{"formula": "elementary step Mo(CH₂CHCHCH₂)₃* + * → Mo(CH₂CHCHCH₂)₂(CH₂CHCHCH)* + H* on Mo(110)", "xc": "harmonic transition-state theory on r²SCAN+rVV10//rev-vdW-DF2", "remark": "the same calculation in rev-vdW-DF2 missed its lab check on barriers", "log10 of the rate constant of the forward reaction in s⁻¹ at 200 °C": 12.0, "log10 of the rate constant of the forward reaction in s⁻¹ at 300 °C": 12.2, "log10 of the rate constant of the forward reaction in s⁻¹ at 400 °C": 12.4, "log10 of the reverse rate constant in s⁻¹ at 300 °C, per site at unit coverages": 1.7}
{"formula": "reaction Ir(MeCp)(chd)* → Ir(MeCp)* + chd* on Ir(111) precovered with 3.7 NH per nm²", "case": "1.61 nm² cell, chd: 1,3-cyclohexadiene", "xc": "harmonic transition-state theory on r²SCAN+rVV10//rev-vdW-DF2", "remark": "the same calculation in rev-vdW-DF2 missed its lab check on clean surfaces' barriers; the layer has a lower arrangement that the search missed; the search may have missed a lower arrangement of the layer; the path may rise further; only an estimate, as no saddle converged; may be too fast, as any rise to the separated fragments isn't counted", "log10 of the rate constant of the forward reaction in s⁻¹ at 200 °C": 2.1, "log10 of the rate constant of the forward reaction in s⁻¹ at 300 °C": 4.0, "log10 of the rate constant of the forward reaction in s⁻¹ at 400 °C": 5.3, "log10 of the probability of reaction per impinging gas molecule at 300 °C, provided the layer does not block it": -3.9}
{"formula": "N₂H₄* → NH₂NH* + H* step on the (101̄5) facet of Ru precovered with 1.2 DMPD per nm²", "case": "1.69 nm² cell, dmpd: 2,4-dimethylpentadienyl", "xc": "harmonic transition-state theory on r²SCAN+rVV10//rev-vdW-DF2", "remark": "the same calculation in rev-vdW-DF2 missed its lab check on clean surfaces' barriers", "log10 of the rate constant of the forward reaction in s⁻¹ at 200 °C": 8.9, "log10 of the rate constant of the forward reaction in s⁻¹ at 300 °C": 9.6, "log10 of the rate constant of the forward reaction in s⁻¹ at 400 °C": 10.2, "log10 of the reverse rate constant in s⁻¹ at 300 °C, per site at unit coverages": 1.9}
{"formula": "reaction Rh(MeCp)(chd)* + O* → Rh(cyclo[C(CH2)CHCHCHCH])(chd)* + OH* on Rh(100)", "case": "chd: 1,3-cyclohexadiene", "xc": "harmonic transition-state theory on r²SCAN+rVV10//rev-vdW-DF2", "remark": "the same calculation in rev-vdW-DF2 missed its lab check on barriers; an adsorbed state has a lower form, perhaps behind a barrier", "log10 of the forward rate coefficient in s⁻¹ per surface site at 200 °C, for unit coverages of the reactants": 4.8, "log10 of the forward rate coefficient in s⁻¹ per surface site at 300 °C, for unit coverages of the reactants": 6.1, "log10 of the forward rate coefficient in s⁻¹ per surface site at 400 °C, for unit coverages of the reactants": 6.9}